DFT results

ordered Hf₀.₅Zr₁.₅MoGe₂ (space group Amm2) by PET-OMat-S (machine-learned potential) => Voigt–Reuss–Hill shear modulus 92.27 GPa, modulus of elasticity (Hill average) 229.3 GPa, maximum phonon frequency at Γ (simulation cell) 284.8 1/cm, ΔH_mix relative to Hf₂MoGe₂ (P4/mbm) and Zr₂MoGe₂ (P4/mbm) 1.158 meV/atom, VRH Poisson's ratio 0.243, longitudinal wave speed cL in a polycrystal 5.599 km/s
CrIr₂Zn (space group P4/mmm) by PET-OMat-S (machine-learned potential) => Voigt–Reuss–Hill shear modulus 106.5 GPa, modulus of elasticity (Hill average) 276.9 GPa, single-crystal elastic constant C11 435.8 GPa, single-crystal elastic constant C12 94.94 GPa, single-crystal elastic constant C13 178.8 GPa, single-crystal elastic constant C33 300.5 GPa
HgGa2Te2Se2 (space group P1) by r²SCAN => Voigt–Reuss–Hill shear modulus 18.70 GPa, modulus of elasticity (Hill average) 47.32 GPa, VRH Poisson's ratio 0.266, longitudinal wave speed cL in a polycrystal 3.110 km/s, transverse sound velocity vt of the polycrystalline aggregate 1.757 km/s, θD from elastic constants 188.3 K
Cs₃Rb₂CuBi₂ (space group R3̄m) by HSE06 => Voigt–Reuss–Hill shear modulus 5.81 GPa, modulus of elasticity (Hill average) 15.11 GPa, single-crystal elastic constant C11 24.71 GPa, single-crystal elastic constant C12 9.48 GPa, single-crystal elastic constant C13 3.11 GPa, single-crystal elastic constant C33 32.57 GPa